When AsS (α, realgar, P21/c) is measured, the formation enthalpy is -31.8 kJ/mol (298.15 K). AsS (F-43m, #216) was studied in rev-vdW-DF2, where its formation enthalpy equals 0.41 eV/atom.
NiRu (Pm-3m, #221) (in the NiFe lattice) was studied in GGA-PBEsol, where its theoretical band gap Eg equals 0.00 eV.
Si (Ia-3) (+3.6% uniaxial strain along [001]) was studied in LDA, where its energy relative to the unstrained structure equals 12.04 meV atom⁻¹ and its uniaxial stress σ (positive in tension) equals 5.962 GPa.
TiWCo9Cu (R3m) (-0.75% uniaxial strain along [1-100]) was studied in GGA-PBEsol, where its average volume per atom equals 11.0 Å³/atom.
AgNCO (Pm) was studied in MGGAC, where its median of the energy distribution of optical transitions equals 6.121 eV.
Within rVV10, TiV3Te8 (R-3m) (spins 120° order) is found to have a mean nearest-neighbour distance of 2.754 Å.
Within r²SCAN+rVV10, H8Zn3P2O12 (P21/c, #14) is found to have an electron band mass of 0.43 m0.
A7 P (R-3m, #166) (ε_[1-100] = -1%, uniaxial) was studied in rev-vdW-DF2, where its DOS within ~0.2 eV of EF equals 0.152 states/eV per atom, its Fermi velocity averaged over the Fermi surface equals 6.221 10⁵ m/s, its energy relative to the unstrained structure equals 0.603 meV atom⁻¹ and its uniaxial stress σ (positive in tension) equals -1.206 GPa.
CoNiPt2 (P-6m2, #187) (in the CoNiCu2 lattice) was studied in SOGGA, where its DOS within ~0.2 eV of EF equals 1.036 states/eV per atom, its spin polarization P close to the Fermi level equals -59.12 % and its largest atomic spin magnetic moment equals 1.695 Bohr magnetons.
Ti5Mo3 (P4/mmm, #123) (ε_[001] = -0.75%, uniaxial) was studied in GGA-PBEsol, where its DOS within ~0.2 eV of EF equals 1.580 states/eV per atom, its energy relative to the unstrained structure equals 0.285 meV atom⁻¹ and its uniaxial stress σ (positive in tension) equals -0.778 GPa.
AgInTe2 (P3m1, #156) (+1.6% equibiaxial strain in (0001), other strain components zero) was studied in r²SCAN, where its DOS within ~0.2 eV of EF equals 0.134 states/eV per atom.
AuPd3 (Cmmm, #65) (at p = 4.5 GPa) was studied in MS2, where its DOS within ~0.2 eV of EF equals 1.413 states/eV per atom and its Fermi velocity averaged over the Fermi surface equals 2.849 10⁵ m/s.
La2ScInO6 (P21/c, #14) (at p = 9 GPa) was studied in HSE06, where its theoretical Eg^dir equals 5.654 eV.
HfSiGe2O8 (C2/m) (C2/m order with 33% unlike pairs) was studied in r²SCAN, where its formation enthalpy equals -2.52 eV/atom.
Y2CuZn4Ga3 (P-4m2, #115) was studied in GGA-PBEsol, where its average volume per atom equals 17.2 Å³/atom.
Within GGA-PBEsol, Ni2CuIn (P4/mmm, #123) (remark: without LO-TO splitting) is found to have a highest Γ-point phonon frequency of 250 1/cm.